Formula & Space group & Theory & Result \\
\hline
LaPdGa$_2$ & R-3m & r²SCAN & real part of the dielectric constant at a wavelength of 633 nm -3.9; imaginary part of the dielectric function at 633 nm 8.5 \\
BaCd(SeO4)2 & R-3 & HSE & computed E$_g$ 5.1 eV \\